C18H14O2S2 in P-1, No. 2, 1 GPa | r²SCAN+rVV10 | harmonic mean of the directional hole effective masses 1.451 m₀
Zn2InSn2 in I4/mmm | HSEsol+SOC | V/N 22.9 Å^3/atom
HoNaO2 in R-3m, No. 166 | rVV10+U | largest single-site spin moment (m_max) 3.849 Bohr magnetons
CoTaBaO6 in P312, No. 149 | PBEsol | theoretical electronic band gap 0.00 eV